First-principles data

1. ordered Cd$_{0.5}$Zn$_{0.5}$Te (I$\bar{4}$2d, #122): r2SCAN highest zone-center phonon frequency of the computed cell 175.0 1/cm
2. CaGe$_{4}$O$_{9}$ (C2, #5), biaxially strained by -0.5% in the (010) plane: r2SCAN unit-cell parameter a 7.172 Å, lattice parameter b 11.17 Å, c-axis lattice parameter 4.691 Å, crystallographic density D$_{x}$ 4.670 g/cc, average distance from each atom to its closest neighbor 1.801 Å, shortest center-to-vertex distance in the Ca coordination polyhedron 2.402 Å; vs expt.: unstrained CaGe4O9 (hexagonal): density = 4.61 g/cm³
3. half-Heusler MgAuSn: PBEsol lowest Γ-point phonon frequency excluding acoustic modes (imaginary reported as negative) 133.6 1/cm
4. CuPt-ordered GaP$_{0.5}$As$_{0.5}$, +1% biaxial strain parallel to (0001), zero out-of-plane strain: TPSSh theoretical E$_{gap}$ 1.62 eV; vs expt.: unstrained GaP0.5As0.5 (alloy, F-43m): band gap = 2.05 eV
5. Sn2SSeTe2 (#5): PBEsol lowest Γ-point phonon frequency excluding acoustic modes (imaginary reported as negative) 43.87 1/cm
6. Hg$_{3}$PbS$_{4}$ (P$\bar{4}$3m, #215): TPSS conduction-band effective mass 0.55 m0
7. ordered MgS$_{0.2}$Se$_{0.8}$ (Immm, #71): r2SCAN (remark: doubtful) conduction-band effective mass 0.31 m0
8. Sr$_{2}$LaFeO$_{6}$ (Fm$\bar{3}$m, #225): HSEsol (remark: not the ground state) C$_{11}$ 297.9 GPa, C$_{12}$ 74.73 GPa, C$_{44}$ -23.15 GPa, largest local magnetic moment (spin contribution) 2.754 Bohr magnetons
9. TaMo (C2/m, #12): TASK theoretical E$_{gap}$ 0.00 eV
10. YHfIrZn (F$\bar{4}$3m, #216): MACE-MPA-0 (machine-learned potential) longitudinal sound speed in the polycrystalline material 3.606 km/s, shear sound speed (polycrystalline) 1.358 km/s, Debye temperature Θ$_{D}$ from the average sound velocity 170.7 K
11. Sr$_{4}$SbBiO (I4mm, #107): r2SCAN volume 31.4 Å3/atom
12. ordered MgS$_{0.5}$Te$_{0.5}$ (P3m1, #156): r2SCAN0 theoretical E$_{gap}$ 3.36 eV
13. Cs2RbBr3 (P-3m1): sX-LDA theoretical lowest direct bandgap 4.793 eV
14. ordered ZnS$_{0.6}$Te$_{0.4}$ (C2, #5), under uniaxial strain of +3% in the [010] direction: LDA volume 22.0 Å3/atom
15. BaSrSn2N4 (I-4): PET-OMAD-S (machine-learned potential) enthalpy of formation -0.41 eV atom⁻¹
16. Pb$_{2}$MgSnSe$_{4}$ (P2/m, #10), at the lattice parameters of Pb$_{2}$CdSnSe$_{4}$: HSE06 theoretical lowest direct bandgap 0.276 eV
17. Hf2WIn (P4/mmm): r2SCAN C$_{13}$ 107.2 GPa, C$_{33}$ 173.9 GPa, C$_{44}$ 81.65 GPa, VRH Poisson's ratio 0.293, longitudinal sound speed in the polycrystalline material 4.116 km/s, shear sound speed (polycrystalline) 2.227 km/s
18. ordered Ba$_{0.5}$Sr$_{0.5}$Si$_{2}$ (F$\bar{4}$3m, #216): MS-PBEl conduction-band effective mass 0.19 m0
19. akimotoite (MgSiO$_{3}$) (R$\bar{3}$, #148): LDA (VWN) theoretical E$_{gap}$ 6.18 eV; vs expt.: MgSiO3 (enstatite, Pbca): band gap = 8.8 eV (300 K, normal-incidence specular reflectance)
20. Ga4NAs3 (Amm2): PBEsol lowest Γ-point phonon frequency excluding acoustic modes (imaginary reported as negative) 52.10 1/cm
21. Sr4Zn (Pm-3m), on the lattice of Sr4Ag: PBEsol directionally averaged bare plasma frequency 2.338 eV, ρ$_{0λ}$ averaged over transport directions 21.36 10⁻¹⁶ Ω m²
22. CaSnS$_{2}$ (P4/mmm, #123): SevenNet-0 (machine-learned potential) volume 24.5 Å3/atom
23. Mg$_{4}$ScAg (P4/mmm, #123): TM volume 20.7 Å3/atom
24. SnGeO4 (I-4m2): LAK theoretical lowest direct bandgap 2.954 eV
25. LaAlGa$_{2}$O$_{6}$ (R$\bar{3}$, #148): r2SCAN+D3(BJ)-ATM enthalpy of formation -2.79 eV atom⁻¹
26. ZrTiSe4 (P2/m), +3% biaxial strain in the (100) plane: LDA (remark: doubtful: the average over energy may be far from the value at the Fermi level itself, and can even change the other way) D(E) averaged from about 0.2 eV below to about 0.2 eV above E$_{F}$ 0.278 states/eV per atom
27. AlIn$_{3}$N$_{2}$PAs (Cm, #8): PET-OMat-S (machine-learned potential) volume 20.1 Å3/atom
28. Mg$_{3}$Hf$_{3}$Cu$_{3}$Zn$_{2}$In (Imm2, #44): PET-MAD-S 1.6 (machine-learned potential) enthalpy of formation -0.15 eV atom⁻¹
29. La$_{2}$C$_{2}$P$_{4}$ClF (Pm, #6): HISS+SOC theoretical E$_{gap}$ 0.56 eV
30. CuAu-ordered CuInS$_{2}$: vdW-DF2 Debye temperature Θ$_{D}$ from the average sound velocity 263.7 K; vs expt.: CuInS2 (chalcopyrite, I-42d): Debye temperature = 264 K
31. ordered AlAs$_{0.8}$Sb$_{0.2}$ (I$\bar{4}$, #82): GFN1-xTB (tight binding) compression modulus 68 GPa
32. Bi$_{2}$O$_{2}$Te (I4/mmm, #139), under uniaxial strain of +3% in the [001] direction: HSE03 volume 20.5 Å3/atom